r2SCAN+D3(BJ) run on WMoS3Se in P3m1, +1.2% axial strain in the [0001] direction finished: a-axis lattice constant = 3.200 Å, length of lattice vector c = 12.67 Å, ρ_calc = 6.724 g/cm³, mean nearest-neighbor separation = 2.426 Å, d_min(Se–first shell) = 2.520 Å, longest Se–X distance (X = first-shell neighbor) = 2.520 Å
r2SCAN meta-GGA run on BiSbV2O8 in P2, under biaxial strain of +1.5% in the (100) plane finished: a-axis lattice constant = 5.278 Å, unit-cell parameter b = 5.718 Å, length of lattice vector c = 6.661 Å, ρ_calc = 4.676 g/cm³, mean nearest-neighbor separation = 1.765 Å, d_min(V–first shell) = 1.673 Å
r2SCAN meta-GGA run on ordered Ba0.5Sr0.5Te in P4/mmm finished: a-axis lattice constant = 4.880 Å, length of lattice vector c = 6.901 Å, ρ_calc = 4.851 g/cm³, mean nearest-neighbor separation = 3.450 Å, d_min(Sr–first shell) = 3.450 Å, longest Sr–X distance (X = first-shell neighbor) = 3.451 Å
r2SCAN meta-GGA run on Y2ScInN4 in P4mm, -2% biaxial strain in the (001) plane finished: a-axis lattice constant = 3.311 Å, length of lattice vector c = 9.607 Å, ρ_calc = 6.207 g/cm³, mean nearest-neighbor separation = 2.292 Å, d_min(Sc–first shell) = 2.245 Å, longest Sc–X distance (X = first-shell neighbor) = 2.341 Å